Simulation summary

rhombohedral Pd4Mg3Sb (space group R-3m), As substitutional on Sb, 1 in 4 by BEEF-vdW → DOS within ~0.4 eV of EF 0.316 states/eV per atom
trigonal TiCdTeO6 (space group P312), (11-20) face, 10.3 Å film by r2SCAN+D3(BJ)-ATM → calculated E_gap 2.46 eV
SnGeTe2, sheet by HSEsol → calculated widest DOS gap near the Fermi level EF 1.289 eV, calculated occupied-unoccupied gap 1.289 eV
tetragonal GaInTi2 (space group P4/mmm), (110) face, 8.1 Å film by DFT-r2SCAN → work function 4.13 eV
monoclinic TaZrHf2S8 (space group P2/m), La substitutional on Hf (site 1 of 2), 1 in 4 by r2SCAN+D3(BJ) → unit cell dimension a 6.357 Å, length of lattice vector b 3.654 Å, c lattice constant 11.47 Å, average distance from the dopant site to its 6 nearest neighbors 2.753 Å, relative change in volume per atom 2.784 %
Ba3AsPS8 (space group P3m1) by DFT-PBEsol (remark: doubtful: the cell and its end members may not have kept one structure) → energy of mixing ΔE_mix (reference states: Ba3P2S8 and Ba3As2S8, both in space group P-3m1) 1.933 meV/atom
orthorhombic dicobalt germanide (space group Pnma) by r2SCAN+rVV10 → DOS within ~0.4 eV of EF 0.767 states/eV per atom, spin polarization near the Fermi level -44.22 %, highest spin moment of any atom 1.200 μ_B
WMo2CrN4 (space group P-6m2), O substituting for N (next to 3 Mo and 3 W), 1 in 16 by DFT-PBEsol → DOS within ~0.4 eV of EF 0.568 states/eV per atom
tetragonal Tl2TeCl4IBr (space group I4) by DFT-PBEsol → energy of mixing ΔE_mix (reference states: Tl2TeCl4I2 and Tl2TeCl4Br2, both in space group I4/m) 2.667 meV/atom, harmonic mean of the directional hole effective masses 1.669 m₀
tetragonal Ga2Ni2Ca (space group P4/nmm), (100) face, 6.2 Å film by WC → DOS within ~0.2 eV of EF 0.558 states/eV per atom
cubic niobium monoxide (space group Pm-3m), Cl substitutional on O, 1 in 12 by SevenNet-0 (machine-learned potential) → energy of substitution 4.12 eV
tetragonal AlInZr2 (space group P4/mmm) by DFT-PBEsol (remark: doubtful: the average over energy may be far from the value at the Fermi level itself, and can even change the other way) → DOS within ~0.4 eV of EF 0.669 states/eV per atom
SrCa5O6 (space group C2/m), (010) surface, 5.1 Å film by DFT-HSE06 → E_surf 1.84 J m-2
trigonal Pt5S5Se3Te2 (space group P3m1), neutral missing Te atom (site 2 of 2), 45-atom cell by rev-vdW-DF2 → DOS within ~0.4 eV of EF 0.281 states/eV per atom
trigonal Ni3Co5Fe2 (space group P3m1) by DFT-PBEsol → unit cell dimension a 2.451 Å, c lattice constant 20.09 Å
2H-TaS2 (space group P63/mmc), Zr substituting for Ta, 1 in 8 by r2SCAN+D3(BJ) → unit cell dimension a 3.350 Å, c lattice constant 12.11 Å, average distance from the dopant site to its 6 nearest neighbors 2.538 Å, relative change in volume per atom 1.912 %
hexagonal SnRh2Ba (space group P63/mmc), (10-10) face, 7.9 Å film by DFT-HSE06 → calculated E_gap 0.00 eV
tetragonal CuAg7 (space group P4/mmm), (110) face, 10.1 Å film by DFT-HSE06 → DOS within ~0.2 eV of EF 0.214 states/eV per atom
tetragonal Al3CuRu2 (space group P4/nmm), (100) face, 8.5 Å film by DFT-PBEsol → work function 4.91 eV
monoclinic SnGeS2Se2 (space group P21/m), In substitutional on Sn, 1 in 4 by DFT-r2SCAN (remark: doubtful: the moment doesn't fit the electron count, so bands are partly filled on this k-mesh) → net spin magnetisation per cell 0.778 μ_B, highest spin moment of any atom 0.196 μ_B
triclinic Ti3Te (space group P1), Se substitutional on Te, 1 in 8 by DFT-r2SCAN → DOS within ~0.4 eV of EF 0.805 states/eV per atom
cubic Al6CuAg (space group Fm-3m), neutral Cu-on-Al antisite, 32-atom cell, from the pure elements by DFT-PBEsol → defect formation enthalpy ΔHf -0.34 eV
rhombohedral Ga3Zn3Hf (space group R-3m), Pb substitutional on Ga, 1 in 12 by DFT-HSE06 → energy of substitution 0.91 eV
monoclinic AlGa2As2Sb (space group Pm), neutral missing As atom (site 2 of 4), 24-atom cell, from the pure elements by SCAN+rVV10 (remark: doubtful: it includes the strain energy of another functional's geometry) → defect formation enthalpy ΔHf 3.82 eV
tetragonal Al5CoNi (space group P4/mmm) by DFT-HSE06 → calculated E_gap 0.00 eV
Pt2CuAl (space group I4/mmm), (100) surface, 6.0 Å film by DFT-PBEsol → E_surf 2.13 J m-2
γ-pearl ash, neutral missing O atom (site 3 of 3), 24-atom cell, from the pure elements by PBEsol+D3 (remark: doubtful: it includes the strain energy of another functional's geometry) → defect formation enthalpy ΔHf 5.18 eV
monoclinic MnSn2Te4 (space group C2/m) by HSE12 → net magnetic moment μ 0.58 μB/atom
tetragonal Ga3AuNi4 (space group P4/mmm), neutral Au-on-Ni antisite, 32-atom cell by DFT-HSE06 → DOS within ~0.4 eV of EF 0.348 states/eV per atom
orthorhombic GaCrMgS4 (space group Imma), Br substitutional on S (next to 1 Cr, 2 Ga and 1 Mg), 1 in 16 by HSEsol → calculated widest DOS gap near the Fermi level EF 0.871 eV, calculated occupied-unoccupied gap 0.709 eV, highest spin moment of any atom 3.573 μ_B
trigonal PtSeTe (space group P3m1), neutral missing Te atom (site 1 of 5), 45-atom cell, from the pure elements by rVV10 → defect formation enthalpy ΔHf 1.67 eV
Sr3CaPd4P4 (space group Pmm2) by DFT-PBEsol → S-wave velocity of the polycrystalline material 2.508 km/s, elastic Debye temperature θD 303.1 K